{"formula": "amorphous C62H38 (2.084 g/cm3)", "xc": "r2SCAN+rVV10", "remark": "a learned potential made the glass", "Young's modulus of elasticity [GPa]": 194.377, "average coordination number": 3.407, "average bond distance [Å]": 1.478, "E_form [eV per atom]": 0.198, "pressure (−Tr(σ)/3) [GPa]": 10.874}